* Al$_{5}$C$_{4}$Si$_{2}$Ta (P-3m1): PBE+SOC density of states N(E) averaged over approximately E$_{F}$ ± 0.4 eV 0.244 states/eV per atom
* FeMnNi$_{2}$ (P4/mmm), -1% biaxial strain in the (001) plane: DFT (PBE) density of states N(E) averaged over approximately E$_{F}$ ± 0.4 eV 0.880 states/eV per atom, largest on-site spin moment 3.141 Bohr magnetons
* stannite-type Cu$_{2}$FeSe$_{4}$Sn, +1.5% biaxial strain in the (001) plane, other dimensions held: DFT (LDA) density of states N(E) averaged over approximately E$_{F}$ ± 0.4 eV 0.460 states/eV per atom, largest on-site spin moment 2.927 Bohr magnetons
* Se$_{4}$TaW (P-3m1), +1% biaxial strain in the (0001) plane, other dimensions held: rev-vdW-DF2 density of states N(E) averaged over approximately E$_{F}$ ± 0.4 eV 0.370 states/eV per atom
* MnO$_{4}$W (Cmmm), no spin: revPBE density of states N(E) averaged over approximately E$_{F}$ ± 0.4 eV 0.773 states/eV per atom
* ordered TiTa$_{0.5}$Nb$_{0.5}$Co$_{4}$ (R3m): DFT (r2SCAN) density of states N(E) averaged over approximately E$_{F}$ ± 0.4 eV 1.323 states/eV per atom
* NbO$_{8}$TiV$_{2}$ (Cmm2), +2.25% shear strain between [001] and [100]: DFT (PBEsol) density of states N(E) averaged over approximately E$_{F}$ ± 0.4 eV 0.383 states/eV per atom, spin polarization P close to the Fermi level 82.57 %, largest on-site spin moment 1.376 Bohr magnetons, strain energy per atom 1.785 meV/atom, stress in shear 2.436 GPa
* WZrGe2Si2 (Amm2): DFT (LDA) density of states N(E) averaged over approximately E$_{F}$ ± 0.4 eV 0.341 states/eV per atom
* Al$_{7}$CuMo$_{2}$Ta (Cm): DFT (PBE) density of states N(E) averaged over approximately E$_{F}$ ± 0.4 eV 0.418 states/eV per atom
* Co3NiGe2 (Pm), +1.5% shear strain between [100] and [010]: vdW-DF-cx density of states N(E) averaged over approximately E$_{F}$ ± 0.4 eV 0.996 states/eV per atom, spin polarization P close to the Fermi level -16.95 %, largest on-site spin moment 0.504 Bohr magnetons
* N$_{3}$Nb$_{2}$Si (P-3m1), -3.6% biaxial strain in the (0001) plane: revPBE density of states N(E) averaged over approximately E$_{F}$ ± 0.4 eV 0.292 states/eV per atom
* MnNi (Amm2): vdW-DF-C09 density of states N(E) averaged over approximately E$_{F}$ ± 0.4 eV 1.299 states/eV per atom, largest on-site spin moment 1.876 Bohr magnetons
* WNb2VO8 (Pmmm): DFT (PBE) density of states N(E) averaged over approximately E$_{F}$ ± 0.4 eV 0.495 states/eV per atom, spin polarization P close to the Fermi level 34.28 %, largest on-site spin moment 1.648 Bohr magnetons
* ordered Hf$_{0.5}$Zr$_{0.5}$N (P-1): DFT (PBEsol) density of states N(E) averaged over approximately E$_{F}$ ± 0.4 eV 0.254 states/eV per atom, energy per atom referenced to the P-6m2 atomic arrangement 0.697 meV/atom
* CaMg4Mn (P-6m2): DFT (PBE) density of states N(E) averaged over approximately E$_{F}$ ± 0.4 eV 0.755 states/eV per atom, spin polarization P close to the Fermi level -28.70 %, largest on-site spin moment 4.071 Bohr magnetons
* AsGa$_{2}$N (Cm), on the lattice of Ga2NP: DFT (PBEsol) density of states N(E) averaged over approximately E$_{F}$ ± 0.4 eV 0.055 states/eV per atom
* ordered HfS$_{1.2}$Se$_{0.4}$Te$_{0.4}$ (Cm), -1% uniaxial strain along [100]: r2SCAN+rVV10 (remark: doubtful) density of states N(E) averaged over approximately E$_{F}$ ± 0.4 eV 0.088 states/eV per atom
* N$_{3}$NbTiV (P3m1): PW91 density of states N(E) averaged over approximately E$_{F}$ ± 0.4 eV 0.456 states/eV per atom
* N$_{6}$Nb$_{4}$TaZr (P3m1): r2SCAN+rVV10 density of states N(E) averaged over approximately E$_{F}$ ± 0.4 eV 0.402 states/eV per atom
* MgO$_{8}$PbPt$_{6}$ (Pm-3): DFT (LDA) (remark: doubtful) density of states N(E) averaged over approximately E$_{F}$ ± 0.4 eV 0.250 states/eV per atom
* Ta3Nb3V2N8 (P3m1): LAK density of states N(E) averaged over approximately E$_{F}$ ± 0.4 eV 0.084 states/eV per atom
* ordered PdGe$_{0.25}$Si$_{0.75}$ (P2$_{1}$): SCAN density of states N(E) averaged over approximately E$_{F}$ ± 0.4 eV 0.299 states/eV per atom
* C$_{2}$Mo$_{3}$N$_{4}$Ti$_{3}$ (P-3m1), on the lattice of Hf3Mo3C2N4: DFT (PBE) density of states N(E) averaged over approximately E$_{F}$ ± 0.4 eV 0.524 states/eV per atom
* C$_{7}$Ta$_{4}$Ti$_{3}$ (Cm): DFT (PBEsol) density of states N(E) averaged over approximately E$_{F}$ ± 0.4 eV 0.297 states/eV per atom